We ran PBEsol+U on α-cobalt metavanadate and found that its position of the strongest infrared absorption band is 537 cm^-1, its maximum IR mode intensity is 4755 km/mol, its total infrared absorption intensity is 11629 km/mol and its wavenumber of the highest-lying longitudinal polar phonon is 941 cm^-1.
When Bi2CaTe4 (space group #166) is calculated with r²SCAN+rVV10 and r²SCAN, the position of the strongest infrared absorption band is 55 cm^-1, the maximum IR mode intensity is 675 km/mol, the total infrared absorption intensity is 2402 km/mol and the wavenumber of the highest-lying longitudinal polar phonon is 221 cm^-1.
We ran r2SCAN on LuBiO4 (space group C2/c) and found that its position of the strongest infrared absorption band is 371 cm^-1, its maximum IR mode intensity is 730 km/mol, its total infrared absorption intensity is 4344 km/mol and its wavenumber of the highest-lying longitudinal polar phonon is 639 cm^-1.
We ran r2SCAN on Al2Ge2O7 (space group #15) and found that its position of the strongest infrared absorption band is 728 cm^-1, its maximum IR mode intensity is 1211 km/mol, its total infrared absorption intensity is 7549 km/mol and its wavenumber of the highest-lying longitudinal polar phonon is 1037 cm^-1.
When CuCdCl4·4H2O (space group P-1) is calculated with r²SCAN+rVV10 and HSE06, the position of the strongest infrared absorption band is 3286 cm^-1, the maximum IR mode intensity is 4661 km/mol, the total infrared absorption intensity is 14971 km/mol and the wavenumber of the highest-lying longitudinal polar phonon is 3674 cm^-1.
When 1T-tin(IV) selenide is calculated with r²SCAN+rVV10 and r²SCAN, the position of the strongest infrared absorption band is 147 cm^-1, the maximum IR mode intensity is 734 km/mol, the total infrared absorption intensity is 787 km/mol and the wavenumber of the highest-lying longitudinal polar phonon is 259 cm^-1.
When potassium orthogermanate (space group #2) is calculated with r2SCAN, the position of the strongest infrared absorption band is 654 cm^-1, the maximum IR mode intensity is 542 km/mol, the total infrared absorption intensity is 3161 km/mol and the wavenumber of the highest-lying longitudinal polar phonon is 733 cm^-1.
We ran r²SCAN+U and HSE06 on FeVP2O8F2 (space group #2) and found that its position of the strongest infrared absorption band is 824 cm^-1, its maximum IR mode intensity is 5052 km/mol, its total infrared absorption intensity is 22267 km/mol and its wavenumber of the highest-lying longitudinal polar phonon is 1241 cm^-1.
We ran r²SCAN+U and HSE06 on TlCrO3 (space group Pnma) and found that its position of the strongest infrared absorption band is 422 cm^-1, its maximum IR mode intensity is 748 km/mol, its total infrared absorption intensity is 4305 km/mol and its wavenumber of the highest-lying longitudinal polar phonon is 662 cm^-1.
When FeMgSi2O6 (space group #15) is calculated with r²SCAN+U and HSE06, the position of the strongest infrared absorption band is 944 cm^-1, the maximum IR mode intensity is 1160 km/mol, the total infrared absorption intensity is 7030 km/mol and the wavenumber of the highest-lying longitudinal polar phonon is 1138 cm^-1.
When Lu(SeO3)F (space group P21/m) is calculated with r2SCAN, the position of the strongest infrared absorption band is 660 cm^-1, the maximum IR mode intensity is 899 km/mol, the total infrared absorption intensity is 3121 km/mol and the wavenumber of the highest-lying longitudinal polar phonon is 907 cm^-1.
We ran r2SCAN on Rb5SiO5H (space group #12) and found that its position of the strongest infrared absorption band is 855 cm^-1, its maximum IR mode intensity is 736 km/mol, its total infrared absorption intensity is 4241 km/mol and its wavenumber of the highest-lying longitudinal polar phonon is 3784 cm^-1.
When CrSc2TeO8 (space group #65) is calculated with r²SCAN and HSE06, the position of the strongest infrared absorption band is 461 cm^-1, the maximum IR mode intensity is 3211 km/mol, the total infrared absorption intensity is 16406 km/mol and the wavenumber of the highest-lying longitudinal polar phonon is 869 cm^-1.
When MgMnHfS4 (space group Imma) is calculated with r²SCAN and PBEsol+U, the position of the strongest infrared absorption band is 175 cm^-1, the maximum IR mode intensity is 1022 km/mol, the total infrared absorption intensity is 3826 km/mol and the wavenumber of the highest-lying longitudinal polar phonon is 387 cm^-1.
We ran r²SCAN+rVV10 and r²SCAN on LaPS4 (space group #11) and found that its position of the strongest infrared absorption band is 603 cm^-1, its maximum IR mode intensity is 532 km/mol, its total infrared absorption intensity is 1999 km/mol and its wavenumber of the highest-lying longitudinal polar phonon is 632 cm^-1.
When SrCl2·6H2O (space group #150) is calculated with r²SCAN+rVV10 and r²SCAN, the position of the strongest infrared absorption band is 3516 cm^-1, the maximum IR mode intensity is 5107 km/mol, the total infrared absorption intensity is 16218 km/mol and the wavenumber of the highest-lying longitudinal polar phonon is 3679 cm^-1.